Simulation summary

PET-OMat-S+D3(BJ) (machine-learned potential) gives LiTiRuP in F-43m an E_f of -0.78 eV atom⁻¹.
PET-OMat-S (machine-learned potential) predicts that hexagonal Mg₃Y₃PtSi₂ in P-62m has an elastic tensor component C44 of 63.05 GPa, a Poisson's ratio (Voigt–Reuss–Hill average) of 0.223, a longitudinal acoustic velocity (polycrystalline average) of 5.382 km/s, a polycrystalline transverse sound velocity of 3.213 km/s and a Debye temperature (elastic) of 381.3 K.
PET-OMat-S (machine-learned potential) predicts that LiZrPtIn in F-43m has a min. optical phonon freq. at Γ (imag. as negative) of 140.6 cm⁻¹, an average lattice thermal conductivity at 300 K of 7.673 W m-1 K-1 and a mean κ_lat of the monoisotopic crystal at T = 300 K of 7.840 W m-1 K-1.
r²SCAN+SOC gives orthorhombic Ti (titanium) in Ibam an average DOS within approximately ±0.2 eV of the Fermi level of 1.027 states/eV per atom.
HSE06 hybrid DFT predicts that monoclinic InBiO₄ in P2/c has a calculated band gap of 1.27 eV.
DFT (PBEsol) gives hexagonal Lu₄SnC₂Sb in P-6m2 an average DOS within approximately ±0.2 eV of the Fermi level of 0.329 states/eV per atom.
r2SCAN meta-GGA gives tetragonal BaSr₃Ni₄Si₄ in I4mm ((100)-plane biaxial strain: +2.25%) a cell length c of 18.55 Å, a calculated density of 4.086 g/cm³, a mean nearest-neighbor separation of 2.599 Å, a shortest Ni nearest-neighbour distance of 2.277 Å, a distance from nickel to the furthest atom in its first coordination sphere of 2.290 Å and a lattice strain perpendicular to the (100) planes of -1.091 %.
r2SCAN meta-GGA gives In2AlGaSe4 in C2 a hole eff. mass (directional harmonic avg.) of 0.707 m0.
PET-MAD-S 1.6+D3(BJ) (machine-learned potential) predicts that trigonal HgAlSF in P3m1 has an elastic tensor component C44 of 1.39 GPa and a Poisson's ratio (Voigt–Reuss–Hill average) of 0.327.
r2SCAN meta-GGA predicts that Ni2GaAl in P4/mmm has a ρλ perpendicular to the c-axis of 7.172 10⁻¹⁶ Ω m², a ρλ figure of merit for c-axis transport of 7.667 10⁻¹⁶ Ω m² and a total energy with respect to the Fm-3m structure of -0.86 meV/atom.
DFT (PBEsol) predicts that tetragonal SrCa₃Zn₂ in P4/mmm (remark: doubtful) has a free-carrier plasma energy in the c direction of 3.131 eV.
vdW-DF3-opt1 predicts that hexagonal YHBrI in P6₃mc (remark: without LO-TO splitting) has a top zone-centre optical mode of 1042 cm⁻¹.